formula & space group & case & method & remark & E$_{rel}$ (q = -1, from the q = -2 geometry) [eV] & Huang–Rhys factor for lattice relaxation after the charge-state change -2 → -1, evaluated in charge state -1 & effective phonon energy ħΩ in charge state -1, along the -1/-2 configuration coordinate [meV] & effective phonon energy ħΩ in charge state -2, along the -1/-2 configuration coordinate [meV] & luminescence band width at 0 K for capture of a hole by the defect with charge -2 [eV] \\
\hline
polar orthorhombic HfO$_{2}$ & Pca2$_{1}$ & tantalum at the hafnium position, spin state with total moment 2 μB for defect charge -1 and 1 μB for defect charge -2 & DD-r2SCAN & one charge is never the lowest (negative U); such values missed their lab check & 1.86 & 75 & 22 & 23 & 0.47 \\